DFT results

Crystal; Symmetry; System; Method; Remark; Result
Ca-substituted polar orthorhombic ZrO2 with Ca on 3.12% of cation sites and 1.56% of the O sites vacant to compensate it; -; (111) film at 0% biaxial strain, one quasi-random Zr31CaO63 cell, lowest unconstrained path found for polarization reversal in 32 formula units; HSE06 on r2SCAN+rVV10 geometries; -; computed energy gap (at the transition state) 5.45 eV
the gas-phase ion-pair formation e⁻ + Hf(OH) → Hf⁺ + OH⁻ + e⁻; -; -; CCSD(T)//ωB97X-D3(BJ); "not checked against measurements; an atom's spin-orbit lowering may be too small"; thermodynamic threshold energy at 0 K 10.39 eV
clean α-MoO3(010) surface; -; ligand transfer O* + SO2Cl2 → O-SO2Cl* + Cl*, which hands Cl to a top Mo atom (originally bonded to 6 O), 1.29 nm² cell; RPBE//r2SCAN+rVV10; "not checked against measurements; the slab may be too thin"; "adsorption energy before reaction (negative if bound) 0.34 eV; energy change from the separated reactants to the product 1.65 eV"
orthorhombic Ni3Sb; -; with the a axis shorter than b; RPBE + Boltzmann transport; the same calculation in r2SCAN missed its lab check; "ρph along the a axis at 673 K 25.6 micro-ohm cm; phonon-limited electrical resistivity along b at 673 K 46.1 micro-ohm cm; phonon-limited electrical resistivity along c at 673 K 34.7 micro-ohm cm; ρph,avg at 673 K (average over directions) 33.5 micro-ohm cm"
bare m-ZrO2(-111) surface; -; "Si atom (in SiH3; bonded to 3 H, and to O of the surface) of reacted Si2H6 (split into SiH3 (on O) and SiH3 (on Zr)), coverage 0.75 per nm²"; PBEsol ΔSCF on r2SCAN+rVV10 geometries; "its lab check passed, but had no case like this; other products may be lower"; Si 2p3/2 BE (vs. E_vac of the adsorbate-free surface, one-point calibration to experiment) 106.11 eV
H transfer from adsorbed MoO(OH) to the Mo/Si-terminated tetragonal MoSi2(110) surface to give MoO2* and H*; -; -; RPBE//rev-vdW-DF2; this method puts whole depositions too far uphill; ΔrE for separately adsorbed species -0.04 eV
α-alumina; -; C_O-H_i, charge +3, C1 symmetry, local vibrational mode: the highest of 4, mainly a stretch of C-H; PBEsol at r2SCAN's lattice; -; ν_harm 3128 cm-1
yttrium substituted on the hafnium site at the 180° domain wall on (010) in ferroelectric Pca2_1 HfO2; -; with the tetragonal pattern kept and the polar layers in register, charge -1, defect at (0, 0, 0) of the non-polar parent's cell, one defect per 53 Å² of wall, wall moving with oxygen staying in its cation tetrahedron; HSE06 on r2SCAN+rVV10 geometries; "not checked against measurements; a well on the path isn't counted; uncorrected for its images' field, which can attract the wall"; "overall energy barrier for the domain wall to pass the defect, easier direction 0.387 eV; overall energy barrier for the domain wall to pass the defect, harder direction 0.409 eV"
hydroxylated monoclinic HfO2(-111), with 2.3 terminal OH and 2.3 bridging OH per nm²; -; "surface Hf atom (bonded to 6 O, and to O of the adsorbate; 1.9 Å below the adsorbate-free surface's top heavy atom; one of 2 alike) beside intact adsorbed CoCp(CO)2, coverage 0.76 per nm²"; r2SCAN on r2SCAN+rVV10 geometries; a bond of the surface opens; Hf Bader charge (ground state) 2.66 e
gas-phase electron-impact dissociative ionization e + ZrClI → ZrI⁺ + Cl + 2e; -; -; B2GP-PLYP-D3(BJ)//ωB97X-D3(BJ); not checked against measurements; thermodynamic threshold energy at 0 K 11.73 eV
an adlayer of SiH on Rh(111); -; 1.01 nm² cell; rev-vdW-DF2; -; "average formation energy per adsorbate at a coverage of 1.0 nm⁻², relative to gas-phase SiH4 and H2 -1.85 eV; average formation energy per adsorbate at a coverage of 4.0 nm⁻², relative to gas-phase SiH4 and H2 -1.88 eV; average formation energy per adsorbate at a coverage of 6.0 nm⁻², relative to gas-phase SiH4 and H2 -1.89 eV; average formation energy per adsorbate at a coverage of 7.9 nm⁻², relative to gas-phase SiH4 and H2 -1.85 eV; average formation energy per adsorbate at a coverage of 9.9 nm⁻², relative to gas-phase SiH4 and H2 -1.72 eV; average formation energy per adsorbate at a coverage of 12.9 nm⁻², relative to gas-phase SiH4 and H2 -1.39 eV"
2H-aluminum nitride; -; V_Al-V_N, charge +1, spin 1/2, about C1 symmetry, nucleus: N with 3 Al at 1.86 to 1.88 Å, with the most spin; HSE06; -; net p-electron spin within the atom's projector augmented-wave sphere 0.510 electrons
amorphous In-Ga-Zn oxide (In:Ga:Zn = 4:2:3); -; "O atom (bonded to 2 In and 2 Zn; 2.68 Å from the defect) at an O vacancy (charge +2; the missing O was bonded to 2 In, 1 Ga and 1 Zn; nearest metals In at 2.0 Å, Zn at 2.3 Å, Ga at 2.3 Å, In at 2.7 Å and In at 3.4 Å)"; r2SCAN; "such values missed their lab check; a learned potential made the glass; the structure isn't a minimum in HSE06"; "¹⁷O quadrupolar coupling constant C_Q 3.06 MHz; η (EFG) 0.46"
Si(100)-(2×1):H with H–Si–Si–H dimers; -; "C atom (in C5H13O2Si; bonded to 3 H and O; one of 2 alike) of the adsorbed product of the step Si-H* + Si(nPr)(OMe)3 → Si-Si(nPr)(OMe)2* + MeOH, coverage 0.85 per nm²"; HSE06 ΔSCF on r2SCAN+rVV10 geometries; "its lab check passed, but had no case like this; the product may have lower forms"; C 1s BE (vs. E_vac of the adsorbate-free surface, one-point calibration to experiment) 290.92 eV
Cu* + AlH(CH3)2Cl* → Cu(CH3)* + AlH(CH3)Cl* on Al-terminated θ-CuAl2(001); -; -; optB88-vdW//rev-vdW-DF2; "this method puts whole depositions too far uphill; an adsorbate has partly split; the surface itself rearranges"; ΔrE for separately adsorbed species 0.11 eV
the gas-phase dissociation tBu-dad⁺ → (CH3)3CNCHCHN + tBu⁺; -; parent molecule: 1,4-di-tert-butyl-1,4-diazabutadiene; ωB97M-V//ωB97X-D3(BJ); "not checked against measurements; the ion is at best metastable"; dissociation energy at 0 K 1.44 eV
3C polytype of SiC (F-43m) with germanium substituting for 3.12% of the carbon at a dopant density of 1.5×10²¹ cm⁻³; -; periodic array of neutral dopants, at the undoped r2SCAN lattice, no spin-orbit coupling; LAK on r2SCAN geometries; not checked against measurements; "conduction-band shift ΔEc relative to the undoped crystal, aligned at the host cores -0.039 eV; conduction-band-edge spectral weight after doping 98 %; Ge character of the CBM 2.5 %"
bare Ir(111); -; "Cl atom (bonded to Si, and to Ir of the surface; one of 3 alike) of intact adsorbed SiCl4, coverage 0.98 per nm²"; r2SCAN ΔSCF on r2SCAN+rVV10 geometries; "its lab check passed, but had no case like this; at best metastable, as a reacted form is lower"; Cl 2p3/2 binding energy (referenced to the Fermi level, calibrated to one measured line) 198.33 eV
interstitial Cl in amorphous In-Ga-Zn oxide (In:Ga:Zn = 4:1:1); -; at a site where it rests at charge -1 as a chloride ion, with Cl bonded to Ga at 2.57 Å, Zn at 2.72 Å, Zn at 2.82 Å, In at 2.82 Å, Fermi level at the conduction band minimum, against ½Cl2; DD-PBE0; "a learned potential made the glass; not checked against measurements; one site in one model"; energy required to form the defect in charge state -1 -0.93 eV
amorphous Si3N4 with 4.3 NH2 and 4.3 NH per nm², carrying the product of Ru(tmm)(CO)3 → Ru(tmm)(CO)2* + CO; -; reaction Ru(tmm)(CO)2* + H2 → RuH(CO)2(tmm·H)* (and then RuC6H8O2 leaves to the gas), 1.16 nm² cell; r2SCAN+rVV10; "not checked against measurements; its edge-sharing tetrahedra may be unusually reactive; one patch of a glass that a learned potential made; the slab has a lower form"; "activation energy from the adsorbed state 1.00 eV; transition-state energy relative to the separated reactants 0.90 eV; reaction energy to the adsorbed products relative to the separated reactants (annealed surface) -0.22 eV; ΔE, separated reactants → separated products, annealed surface 0.38 eV; desorption energy E_des of the gas-phase product 0.61 eV"
monoclinic gallium oxide; -; W_Ga, octahedral Ga site, charge +3; PBEsol (partly with r2SCAN force constants) + T-matrix; "not checked against measurements; the defect's scattering is probably a little low; a weak resonance can come from the cell's size; the change in the bonds probably reaches beyond the atoms calculated"; resonance frequency for phonon scattering 1.6 THz
4H-SiC; P63mc; P on Si's site next to interstitial O, 4H polytype, charge +1, C1 symmetry, local vibrational mode: the 2nd highest of 3 found about its light atoms, mostly of atoms other than the defect's O and P, in a phonon gap; r2SCAN; the defect has a further local mode, which wasn't calculated; "mode KE fraction on one C (1.82 Å from defect P) 0.37; mode KE fraction on one C (1.81 Å from defect P) 0.21; mode KE fraction on one C (1.79 Å from defect P) 0.17; mode KE fraction on one C (1.40 Å from defect O) 0.02"
gaseous Fe(CO)4(PH3); -; name: tetracarbonyl(phosphine)iron; r2SCAN-D4//ωB97X-D3(BJ); "not checked against measurements; the double hybrid and the other functionals disagree"; "vertical ionization potential 8.17 eV; adiabatic ionization potential 7.49 eV; EA (adiabatic, anion made up of loosely associated fragments) 1.21 eV"
amorphous In-Ga-Zn-O (In:Ga:Zn = 10:1:1); -; "O atom (of a hydroxyl; neighbours In at 2.20 Å (which has 5 O), In at 2.22 Å (6 O), In at 2.25 Å (5 O); H at 0.971 Å; 0.97 Å from the defect) at interstitial H (charge -1; as a hydroxyl; nearest metals In at 2.4 Å, In at 2.5 Å, In at 2.5 Å, In at 2.6 Å and In at 3.1 Å)"; r2SCAN; "such values missed their lab check; a learned potential made the glass; it may ionize in a larger cell; metals trap two of the electrons, and in HSE06 such forms are almost never as stable as charge +1; includes a lasting rearrangement of the glass"; "¹⁷O quadrupolar coupling constant C_Q -4.83 MHz; η (EFG) 0.34"
2H⁺/2e⁻ reduction of [As(HPO4)(OH)4]⁻ to [As(HPO4)(OH)2]⁻ and 2 H2O in water; -; ligand, in any protonation state: phosphate; ωB97M-V/SMD//B3LYP-D4 with no outer waters; "this method missed its lab check; the method's mean absolute error on like measurements is 0.49 V"; standard electrode potential vs SHE 0.70 V
the gas-phase reaction AsF2 → AsF + F; -; -; CCSD(T)//PBE0-D3(BJ); -; bond dissociation energy at 298 K (as an enthalpy) 434.1 kJ/mol
amorphous SiO2 with 4.1 OH groups/nm²; -; "C atom (in C7H9O2Si; bonded to H and 2 C; one of 5 alike) of the adsorbed product of the step O-SiPh(OMe)2* + H2O → O-SiPh(OH)(OMe)* + MeOH (earlier: SiPh(OMe)3 binds at O-H and loses OMe as MeOH), coverage 0.69 per nm²"; HSE06 ΔSCF on r2SCAN+rVV10 geometries; "its lab check passed, but had no case like this; one small patch, and a learned potential made the glass; the surface is metastable, as it has a lower form; the product may have lower forms"; C 1s BE (vs. E_vac of the adsorbate-free surface, one-point calibration to experiment) 289.83 eV
antipolar orthorhombic (Pbca) ZrO2 doped with 6.25 cat.% Ce; -; clamped to the polar phase's (111) plane at 0% biaxial strain, in its own lowest orientation, one quasi-random Zr30Ce2O64 cell; r2SCAN+rVV10; not checked against measurements; energy referenced to the polar Pca21 film -9.1 meV per formula unit
IGZO; P2/m; F_O, Ga and Zn ordered in rows, charge +1, on the O site with 1 Zn at 1.98 Å and 3 In at 2.15 to 2.17 Å; r2SCAN; -; "Bader charge on a single Zn atom at 2.2 Å from the defect centre 1.34 e; In Bader charge averaged over 3 atoms located 2.3 Å from the center of the defect 1.95 e; O Bader charge averaged over 3 atoms located 2.8 Å from the center of the defect -1.28 e; Bader charge on a single O atom at 2.9 Å from the defect centre -1.30 e; O Bader charge averaged over 2 atoms located 3.0 Å from the center of the defect -1.30 e; O Bader charge averaged over 5 atoms located 3.3 Å from the center of the defect -1.29 e"
diffusion of the interstitial H along the Σ3 (111)[1-10] symmetric tilt grain boundary in CsCl-type RuAl; -; -; r2SCAN; not checked against measurements; segregation energy referenced to the identical defect in bulk RuAl (negative values favor segregation) -0.04 eV
gas-phase dissociation CF3COMe⁺ → CF3 + CH3CO⁺; -; parent molecule: 1,1,1-trifluoroacetone; ωB97M-V//ωB97X-D3(BJ); not checked against measurements; dissociation energy at 0 K 0.12 eV
gas-phase dissociative electron attachment e⁻ + HfMe2 → HfMe⁻ + CH3; -; -; ωB97M-V//ωB97X-D3(BJ); "not checked against measurements; the spin-orbit correction may lower a closed shell slightly too much"; thermodynamic threshold energy at 0 K 3.05 eV